Q: What does AM05 give for Ni3Ag3Sn2 (Pm) (remark: doubtful: it includes the strain energy of another functional's geometry)?
A: The enthalpy of formation is 0.00 eV/atom.

Task: estimate the PW91+U result for tetragonal Sr2ZrTiO6 (No. 99) (at 2 GPa) (remark: doubtful).
Answer: directional harmonic mean hole mass ⟨1/m_h*⟩⁻¹ 1.305 m_0